Calculated properties

WMoTe4 in C2/m
functional: HSE06@PBE
theoretical direct band gap: 1.419 eV